Relaxed structures from a DFT study of the reaction OH* + NH3 → NH2* + H2O (surface group's replacement) on hydroxylated β-Ga2O3(010), with 5.8 terminal OH and 5.8 bridging OH per nm²

They can include metastable forms and reference structures, such as a clean host or a free molecule. Learned potentials proposed many of the starting structures, and made any amorphous part.

A slab (Ga48H33NO87), relaxed in r2SCAN+rVV10 with the first 64 atoms held:
169
Lattice="11.595 0 0 -2.9132 11.8541 0 0 0 27.5" pbc="T T F"
H 0.086 2.013 6
H 5.876 2.017 6.003
H 3.481 5.823 6.08
H 9.279 5.826 6.08
H 0.776 6.104 6.14
H 6.575 6.106 6.142
H 3.143 9.469 6.338
H 8.938 9.467 6.337
O 2.661 6.245 6.365
O 8.458 6.245 6.366
O -0.102 5.953 6.536
O 5.697 5.956 6.537
O 2.764 10.25 6.752
O 8.56 10.249 6.751
O -0.211 1.915 6.909
O 5.583 1.913 6.912
H -0.789 7.461 7.334
H 5.008 7.463 7.335
H 4.661 0.448 7.402
H 10.461 0.448 7.402
H -1.98 11.414 7.382
H 3.818 11.414 7.382
H 4.384 3.201 7.571
H 10.173 3.206 7.567
Ga 0.117 4.928 8.009
Ga 5.914 4.929 8.009
Ga 2.827 6.977 7.999
Ga 8.624 6.977 8
O 1.466 0.061 8.066
O 7.263 0.061 8.067
O -1.32 7.886 8.054
O 4.477 7.888 8.054
O 1.3 11.826 8.139
O 7.098 11.827 8.137
O 1.547 3.789 8.156
O 7.344 3.789 8.156
O 4.306 3.982 8.152
O 10.102 3.982 8.155
O 1.374 8.075 8.207
O 7.172 8.075 8.207
Ga 1.709 9.922 8.244
Ga 7.506 9.922 8.243
Ga 1.116 1.959 8.26
Ga 6.912 1.959 8.261
Ga 2.921 4.041 9.534
Ga 8.717 4.042 9.535
Ga 4.236 1.048 9.645
Ga 10.034 1.049 9.644
O 2.686 2.036 9.598
O 8.483 2.036 9.598
O 0.06 5.902 9.586
O 5.857 5.903 9.587
O 2.857 5.961 9.554
O 8.654 5.961 9.555
Ga -0.029 7.827 9.558
Ga 5.768 7.827 9.558
O 0.17 9.835 9.603
O 5.967 9.835 9.604
Ga -1.381 10.825 9.586
Ga 4.416 10.825 9.586
O 2.834 9.941 9.747
O 8.632 9.941 9.747
O 0.026 1.931 9.768
O 5.823 1.93 9.769
O 4.151 3.977 11.046
O 9.948 3.979 11.047
O -1.294 7.88 11.04
O 4.504 7.88 11.044
O 1.542 3.847 11.132
O 7.339 3.848 11.132
Ga -0.034 4.837 11.068
Ga 5.762 4.838 11.067
Ga 2.897 7.003 11.074
Ga 8.693 7.003 11.074
O 1.33 8.014 11.139
O 7.127 8.014 11.142
O 4.276 0.047 11.188
O 10.074 0.047 11.187
Ga 1.33 1.868 11.219
Ga 7.128 1.868 11.219
Ga 1.549 9.992 11.213
Ga 7.346 9.99 11.213
O -1.402 11.813 11.158
O 4.396 11.813 11.157
Ga 2.985 4.041 12.56
Ga 8.783 4.043 12.56
O 0.048 5.903 12.567
O 5.846 5.903 12.567
O 2.815 5.958 12.59
O 8.612 5.961 12.594
Ga -0.128 7.819 12.565
Ga 5.666 7.819 12.574
O 0.09 9.799 12.649
O 5.886 9.797 12.648
Ga 4.355 1.064 12.731
Ga 10.152 1.065 12.729
O 0.174 1.922 12.741
O 5.97 1.925 12.74
O 2.778 2.059 12.658
O 8.575 2.06 12.656
O 2.707 9.94 12.747
O 8.503 9.939 12.749
Ga -1.479 10.813 12.715
Ga 4.32 10.813 12.714
O 4.293 4.007 14
O 10.092 4.006 13.999
O -1.416 7.844 14.021
O 4.381 7.835 14.037
Ga 0.083 4.893 14.085
Ga 5.883 4.89 14.081
Ga 2.795 6.942 14.144
Ga 8.593 6.959 14.139
O 10.063 0.034 14.25
O 1.636 3.909 14.164
O 7.44 3.909 14.164
O 1.244 7.942 14.162
O 7.034 7.938 14.176
Ga 1.444 9.956 14.231
Ga 7.236 9.958 14.232
O 4.264 0.031 14.251
Ga 1.411 1.897 14.257
Ga 7.209 1.897 14.255
O -1.435 11.828 14.265
O 4.357 11.832 14.262
Ga 3.206 4.007 15.512
Ga 9.01 3.993 15.512
Ga -0.296 7.848 15.528
O 0.023 1.966 15.642
O 5.819 1.969 15.638
O 2.782 2.173 15.636
O 8.579 2.166 15.634
O 0.105 5.949 15.61
O 5.917 5.923 15.619
Ga 5.486 7.849 15.554
O 0.043 9.695 15.585
O 5.835 9.707 15.567
O 2.863 5.887 15.684
O 8.658 5.887 15.678
O 2.742 9.889 15.74
O 8.535 9.893 15.742
Ga 4.209 1.028 15.812
Ga 10.008 1.024 15.815
Ga -1.406 10.797 15.808
Ga 4.392 10.806 15.808
H -0.04 2.748 16.222
H 5.748 2.758 16.207
H 5.44 5.416 16.318
H -0.349 5.463 16.339
H 3.405 6.436 16.381
H 9.189 6.394 16.36
H 2.207 10.301 16.459
H 8.001 10.314 16.459
O 4.531 4.04 16.879
O 10.33 4.042 16.87
O -1.349 7.524 17.025
N 4.388 7.534 17.095
O 4.429 0.008 17.286
O 10.227 -0.001 17.285
H -1.73 8.31 17.425
O -1.245 11.528 17.443
O 4.55 11.54 17.442
H 3.933 8.362 17.466
H 0.844 0.092 17.724
H 6.637 0.102 17.721
H 0.638 11.703 17.678
H 6.436 11.7 17.679
H 4.223 3.881 17.774
H 10.027 3.992 17.779
H 4.903 7.121 17.866

A slab (Ga48H33NO87), relaxed in r2SCAN+rVV10 with the first 64 atoms held:
169
Lattice="11.595 0 0 -2.9132 11.8541 0 0 0 27.5" pbc="T T F"
H 0.086 2.013 6
H 5.876 2.017 6.003
H 3.481 5.823 6.08
H 9.279 5.826 6.08
H 0.776 6.104 6.14
H 6.575 6.106 6.142
H 3.143 9.469 6.338
H 8.938 9.467 6.337
O 2.661 6.245 6.365
O 8.458 6.245 6.366
O -0.102 5.953 6.536
O 5.697 5.956 6.537
O 2.764 10.25 6.752
O 8.56 10.249 6.751
O -0.211 1.915 6.909
O 5.583 1.913 6.912
H -0.789 7.461 7.334
H 5.008 7.463 7.335
H 4.661 0.448 7.402
H 10.461 0.448 7.402
H -1.98 11.414 7.382
H 3.818 11.414 7.382
H 4.384 3.201 7.571
H 10.173 3.206 7.567
Ga 0.117 4.928 8.009
Ga 5.914 4.929 8.009
Ga 2.827 6.977 7.999
Ga 8.624 6.977 8
O 1.466 0.061 8.066
O 7.263 0.061 8.067
O -1.32 7.886 8.054
O 4.477 7.888 8.054
O 1.3 11.826 8.139
O 7.098 11.827 8.137
O 1.547 3.789 8.156
O 7.344 3.789 8.156
O 4.306 3.982 8.152
O 10.102 3.982 8.155
O 1.374 8.075 8.207
O 7.172 8.075 8.207
Ga 1.709 9.922 8.244
Ga 7.506 9.922 8.243
Ga 1.116 1.959 8.26
Ga 6.912 1.959 8.261
Ga 2.921 4.041 9.534
Ga 8.717 4.042 9.535
Ga 4.236 1.048 9.645
Ga 10.034 1.049 9.644
O 2.686 2.036 9.598
O 8.483 2.036 9.598
O 0.06 5.902 9.586
O 5.857 5.903 9.587
O 2.857 5.961 9.554
O 8.654 5.961 9.555
Ga -0.029 7.827 9.558
Ga 5.768 7.827 9.558
O 0.17 9.835 9.603
O 5.967 9.835 9.604
Ga -1.381 10.825 9.586
Ga 4.416 10.825 9.586
O 2.834 9.941 9.747
O 8.632 9.941 9.747
O 0.026 1.931 9.768
O 5.823 1.93 9.769
O 4.153 3.975 11.044
O 9.949 3.98 11.048
O -1.294 7.878 11.039
O 4.504 7.882 11.036
O 1.543 3.845 11.13
O 7.34 3.848 11.135
Ga -0.032 4.838 11.068
Ga 5.763 4.837 11.069
Ga 2.898 7.005 11.069
Ga 8.694 7.002 11.074
O 1.331 8.015 11.142
O 7.127 8.015 11.138
O 4.277 0.047 11.189
O 10.071 0.05 11.187
Ga 1.33 1.867 11.217
Ga 7.127 1.867 11.221
Ga 1.551 9.992 11.218
Ga 7.347 9.994 11.213
O -1.401 11.812 11.158
O 4.394 11.813 11.162
Ga 2.988 4.038 12.557
Ga 8.783 4.045 12.56
O 0.048 5.903 12.57
O 5.848 5.904 12.568
O 2.811 5.953 12.58
O 8.608 5.96 12.595
Ga -0.129 7.821 12.565
Ga 5.67 7.822 12.56
O 5.886 9.803 12.647
Ga 4.357 1.058 12.736
Ga 10.151 1.069 12.728
O 0.175 1.924 12.739
O 5.968 1.925 12.744
O 2.781 2.057 12.658
O 8.572 2.066 12.662
O 0.091 9.798 12.65
O 8.502 9.941 12.746
Ga -1.479 10.81 12.714
Ga 4.319 10.818 12.726
O 2.706 9.945 12.756
O 4.3 4.012 13.998
O 10.084 4.006 14.003
O -1.418 7.842 14.019
O 4.368 7.838 13.998
Ga 0.08 4.886 14.085
Ga 5.88 4.911 14.096
Ga 2.79 6.941 14.127
Ga 8.588 6.963 14.139
O 10.063 0.037 14.247
Ga 1.42 1.895 14.25
O 1.641 3.91 14.157
O 7.428 3.912 14.186
O 1.247 7.944 14.17
O 7.03 7.945 14.158
Ga 1.453 9.955 14.249
Ga 7.228 9.96 14.231
O 4.269 0.028 14.257
Ga 7.201 1.904 14.259
O -1.436 11.826 14.265
O 4.359 11.84 14.273
Ga 3.209 3.993 15.505
Ga 9.003 3.993 15.518
Ga -0.301 7.843 15.529
Ga 5.463 7.865 15.517
O 0.029 1.997 15.621
O 2.787 2.167 15.632
O 8.58 2.156 15.646
O 0.102 5.944 15.608
O 5.896 5.975 15.624
O 0.036 9.688 15.582
O 5.808 9.7 15.573
O 5.816 1.97 15.666
O 2.848 5.874 15.666
O 8.649 5.89 15.676
O 8.522 9.88 15.731
Ga 4.208 1.013 15.829
Ga 10.037 1.032 15.811
O 2.744 9.917 15.788
Ga -1.418 10.786 15.804
Ga 4.398 10.861 15.852
H -0.015 2.759 16.226
H 5.69 2.789 16.188
H -0.357 5.459 16.334
H 5.439 5.479 16.344
H 3.39 6.399 16.339
H 9.181 6.398 16.358
H 7.998 10.32 16.447
H 2.187 10.369 16.475
O 4.547 4.049 16.853
O 10.321 4.046 16.875
O -1.355 7.515 17.023
O 4.34 7.556 16.975
H 3.773 8.313 17.159
O 1.428 11.813 17.282
O 7.362 11.849 17.267
H 7.211 0.849 17.383
H -1.738 8.297 17.43
O -1.299 11.505 17.446
N 4.609 11.742 17.483
H 0.531 11.675 17.64
H 6.452 11.703 17.63
H 0.764 0.017 17.726
H 4.26 3.953 17.764
H 10.018 4.04 17.786
H 3.993 11.336 18.181

A slab (Ga48H33NO87), relaxed in r2SCAN+rVV10 with the first 64 atoms held:
169
Lattice="11.595 0 0 -2.9132 11.8541 0 0 0 27.5" pbc="T T F"
H 0.086 2.013 6
H 5.876 2.017 6.003
H 3.481 5.823 6.08
H 9.279 5.826 6.08
H 0.776 6.104 6.14
H 6.575 6.106 6.142
H 3.143 9.469 6.338
H 8.938 9.467 6.337
O 2.661 6.245 6.366
O 8.458 6.245 6.366
O -0.102 5.953 6.536
O 5.697 5.956 6.538
O 2.764 10.25 6.752
O 8.56 10.249 6.75
O -0.211 1.915 6.909
O 5.583 1.913 6.912
H -0.789 7.461 7.334
H 5.008 7.463 7.335
H 4.661 0.448 7.402
H 10.461 0.448 7.402
H -1.98 11.414 7.382
H 3.818 11.414 7.382
H 4.384 3.201 7.571
H 10.173 3.206 7.567
Ga 0.117 4.928 8.009
Ga 5.914 4.929 8.009
Ga 2.827 6.977 7.999
Ga 8.624 6.977 8
O 1.466 0.061 8.066
O 7.262 0.062 8.067
O -1.32 7.886 8.054
O 4.476 7.888 8.054
O 1.3 11.826 8.138
O 7.098 11.827 8.137
O 1.547 3.789 8.156
O 7.344 3.789 8.156
O 4.306 3.982 8.152
O 10.102 3.982 8.155
O 1.374 8.075 8.206
O 7.172 8.075 8.206
Ga 1.709 9.922 8.244
Ga 7.506 9.922 8.244
Ga 1.116 1.959 8.26
Ga 6.912 1.959 8.261
Ga 2.921 4.041 9.534
Ga 8.717 4.042 9.535
Ga 4.236 1.048 9.644
Ga 10.034 1.049 9.644
O 2.686 2.036 9.598
O 8.483 2.036 9.598
O 0.06 5.902 9.586
O 5.857 5.903 9.587
O 2.857 5.961 9.554
O 8.654 5.961 9.554
Ga -0.03 7.827 9.558
Ga 5.768 7.827 9.558
O 0.17 9.834 9.603
O 5.967 9.835 9.604
Ga -1.381 10.825 9.586
Ga 4.416 10.825 9.586
O 2.834 9.941 9.747
O 8.632 9.941 9.747
O 0.026 1.931 9.768
O 5.823 1.93 9.769
O 4.153 3.979 11.049
O 9.949 3.981 11.047
O -1.293 7.881 11.039
O 4.507 7.878 11.046
O 1.544 3.847 11.135
O 7.339 3.851 11.131
Ga -0.031 4.838 11.069
Ga 5.762 4.845 11.077
Ga 2.898 7.002 11.072
Ga 8.695 7.003 11.073
O 1.329 8.013 11.138
O 7.128 8.013 11.144
O 4.277 0.046 11.185
O 10.073 0.046 11.187
Ga 1.329 1.871 11.221
Ga 7.128 1.873 11.214
Ga 1.546 9.989 11.208
Ga 7.349 9.988 11.216
O -1.402 11.815 11.157
O 4.394 11.818 11.151
O 8.577 2.059 12.648
Ga 2.994 4.041 12.572
Ga 8.784 4.049 12.559
O 0.048 5.9 12.571
O 5.847 5.9 12.584
O 2.818 5.958 12.588
O 8.614 5.966 12.595
Ga -0.13 7.817 12.565
Ga 5.668 7.814 12.581
O 0.087 9.805 12.645
O 5.891 9.795 12.648
Ga 4.353 1.062 12.725
Ga 10.158 1.064 12.728
O 0.179 1.919 12.749
O 5.964 1.933 12.743
O 2.779 2.057 12.656
O 2.706 9.936 12.739
Ga -1.482 10.818 12.716
Ga 4.321 10.803 12.694
O 8.502 9.942 12.754
O 4.297 3.989 14.011
O 10.093 3.999 14
O -1.422 7.854 14.018
O 4.382 7.853 14.036
Ga 0.086 4.885 14.087
Ga 5.878 4.886 14.109
Ga 2.794 6.96 14.129
Ga 8.589 6.964 14.139
O 1.235 7.949 14.148
O 4.281 0.033 14.249
Ga 7.219 1.902 14.223
O 1.639 3.901 14.175
O 7.444 3.908 14.153
O 7.031 7.946 14.19
Ga 1.435 9.954 14.218
Ga 7.232 9.957 14.24
O 4.376 11.829 14.23
O 10.072 0.035 14.251
Ga 1.436 1.903 14.263
O -1.423 11.833 14.268
Ga 3.219 4.031 15.549
Ga 8.999 3.997 15.507
Ga -0.302 7.849 15.525
O 2.836 2.176 15.628
O 8.582 2.16 15.621
O 5.894 5.918 15.643
O 0.09 5.953 15.603
Ga 5.47 7.837 15.571
O 0.045 9.696 15.585
O 5.827 9.711 15.592
O 0.052 1.955 15.665
O 5.903 1.962 15.742
O 2.83 5.912 15.655
O 8.651 5.888 15.674
O 2.741 9.877 15.733
Ga 4.253 1.034 15.809
Ga 10.023 1.035 15.806
O 8.534 9.909 15.751
Ga -1.401 10.804 15.809
Ga 4.38 10.806 15.771
H -0.024 2.746 16.232
H 5.365 5.396 16.318
H -0.354 5.467 16.336
H 6.473 1.581 16.443
H 9.182 6.396 16.356
H 3.348 6.462 16.364
H 2.19 10.288 16.44
H 7.998 10.318 16.471
O 10.321 4.03 16.861
O 4.347 4.285 17.01
O -1.363 7.526 17.016
N 4.348 7.547 17.089
O 10.185 0.008 17.284
H 4.834 3.491 17.251
O 4.375 11.818 17.284
O 1.525 11.851 17.285
H -1.747 8.308 17.421
O -1.211 11.526 17.446
H 3.913 8.369 17.491
H 0.919 0.158 17.727
H 0.636 11.709 17.662
H 3.519 11.732 17.732
H 6.399 11.742 17.69
H 10.026 4.007 17.774
H 4.795 7.042 17.847

A slab (Ga48H33NO87), relaxed in r2SCAN+rVV10 with the first 64 atoms held:
169
Lattice="11.595 0 0 -2.9132 11.8541 0 0 0 27.5" pbc="T T F"
H 0.086 2.013 6
H 5.876 2.017 6.003
H 3.481 5.823 6.08
H 9.279 5.826 6.08
H 0.776 6.104 6.14
H 6.575 6.106 6.142
H 3.143 9.469 6.338
H 8.938 9.467 6.337
O 2.661 6.245 6.366
O 8.458 6.245 6.366
O -0.102 5.953 6.536
O 5.697 5.956 6.538
O 2.764 10.25 6.752
O 8.56 10.249 6.75
O -0.211 1.915 6.909
O 5.583 1.913 6.912
H -0.789 7.461 7.334
H 5.008 7.463 7.335
H 4.661 0.448 7.402
H 10.461 0.448 7.402
H -1.98 11.414 7.382
H 3.818 11.414 7.382
H 4.384 3.201 7.571
H 10.173 3.206 7.567
Ga 0.117 4.928 8.009
Ga 5.914 4.929 8.009
Ga 2.827 6.977 7.999
Ga 8.624 6.977 8
O 1.466 0.061 8.066
O 7.262 0.062 8.067
O -1.32 7.886 8.054
O 4.476 7.888 8.054
O 1.3 11.826 8.138
O 7.098 11.827 8.137
O 1.547 3.789 8.156
O 7.344 3.789 8.156
O 4.306 3.982 8.152
O 10.102 3.982 8.155
O 1.374 8.075 8.206
O 7.172 8.075 8.206
Ga 1.709 9.922 8.244
Ga 7.506 9.922 8.244
Ga 1.116 1.959 8.26
Ga 6.912 1.959 8.261
Ga 2.921 4.041 9.534
Ga 8.717 4.042 9.535
Ga 4.236 1.048 9.644
Ga 10.034 1.049 9.644
O 2.686 2.036 9.598
O 8.483 2.036 9.598
O 0.06 5.902 9.586
O 5.857 5.903 9.587
O 2.857 5.961 9.554
O 8.654 5.961 9.554
Ga -0.03 7.827 9.558
Ga 5.768 7.827 9.558
O 0.17 9.834 9.603
O 5.967 9.835 9.604
Ga -1.381 10.825 9.586
Ga 4.416 10.825 9.586
O 2.834 9.941 9.747
O 8.632 9.941 9.747
O 0.026 1.931 9.768
O 5.823 1.93 9.769
O 4.152 3.979 11.049
O 9.949 3.98 11.047
O -1.293 7.882 11.039
O 4.507 7.878 11.046
O 1.544 3.847 11.135
O 7.339 3.851 11.131
Ga -0.032 4.838 11.069
Ga 5.762 4.845 11.077
Ga 2.898 7.003 11.071
Ga 8.695 7.003 11.073
O 1.329 8.013 11.137
O 7.128 8.013 11.144
O 4.277 0.046 11.185
O 10.073 0.046 11.187
Ga 1.329 1.871 11.222
Ga 7.128 1.873 11.214
Ga 1.546 9.989 11.208
Ga 7.348 9.988 11.216
O -1.402 11.814 11.157
O 4.394 11.818 11.151
O 8.576 2.059 12.648
Ga 2.994 4.041 12.572
Ga 8.784 4.05 12.559
O 0.047 5.901 12.571
O 5.847 5.899 12.585
O 2.818 5.958 12.587
O 8.614 5.966 12.595
Ga -0.131 7.818 12.565
Ga 5.668 7.814 12.582
O 0.087 9.805 12.645
O 5.891 9.795 12.648
Ga 4.352 1.062 12.725
Ga 10.157 1.064 12.728
O 0.179 1.919 12.749
O 5.963 1.934 12.742
O 2.779 2.057 12.656
O 2.706 9.936 12.739
Ga -1.483 10.818 12.715
Ga 4.321 10.802 12.694
O 8.502 9.942 12.754
O 4.296 3.989 14.012
O 10.093 3.998 13.999
O -1.423 7.854 14.019
O 4.382 7.854 14.036
Ga 0.086 4.885 14.087
Ga 5.878 4.885 14.11
Ga 2.794 6.961 14.128
Ga 8.588 6.964 14.14
O 1.235 7.95 14.147
O 4.28 0.033 14.25
Ga 7.219 1.903 14.222
O 1.638 3.901 14.175
O 7.444 3.909 14.152
O 7.031 7.946 14.191
Ga 1.435 9.954 14.217
Ga 7.232 9.957 14.241
O 4.376 11.829 14.229
O 10.072 0.035 14.251
Ga 1.436 1.903 14.263
O -1.423 11.833 14.268
Ga 3.216 4.032 15.549
Ga 8.999 3.996 15.507
Ga -0.302 7.849 15.525
O 2.836 2.176 15.628
O 8.582 2.16 15.62
O 5.892 5.917 15.644
O 0.089 5.953 15.602
Ga 5.47 7.838 15.572
O 0.045 9.696 15.586
O 5.828 9.711 15.593
O 0.053 1.954 15.666
O 5.903 1.963 15.739
O 2.829 5.913 15.652
O 8.651 5.888 15.674
O 2.742 9.877 15.73
Ga 4.253 1.035 15.808
Ga 10.023 1.036 15.806
O 8.535 9.908 15.751
Ga -1.4 10.804 15.81
Ga 4.381 10.807 15.771
H -0.023 2.744 16.234
H 5.363 5.397 16.32
H -0.355 5.466 16.335
H 6.473 1.582 16.442
H 9.185 6.394 16.355
H 3.345 6.463 16.363
H 2.192 10.283 16.439
H 7.999 10.315 16.472
O 10.322 4.03 16.861
O 4.338 4.289 17.014
O -1.36 7.525 17.017
N 4.344 7.549 17.088
O 4.441 0.001 17.286
O 10.184 0.01 17.285
H 4.815 3.494 17.269
O 4.372 11.82 17.283
H -1.745 8.307 17.422
O -1.211 11.526 17.446
H 3.91 8.372 17.489
H 0.921 0.164 17.724
H 0.64 11.711 17.665
H 3.512 11.735 17.725
H 6.399 11.743 17.692
H 10.025 4.014 17.774
H 4.787 7.044 17.847
